Computed values

Formula & Symmetry & System & Functional & Result & observed \\
\hline
ordered Ta$_{1.5}$Nb$_{2.5}$Pt & No. 38 & strained +2.4% in shear between [010] and [100] & HISS & computed E$_{g}$ 0.0 eV & - \\
Ti2TaNbGe4As4 & I4mm & - & HSEsol & computed E$_{g}$ 0.0 eV & - \\
C14 zirconium dialuminide & No. 194 & - & HSE06 hybrid DFT & computed E$_{g}$ 0.0 eV & band gap 0 eV (a metal, no gap) \\
RbLiHgTe$_{2}$ & No. 67 & - & r2SCAN meta-GGA & electron band mass 0.38 m_e & - \\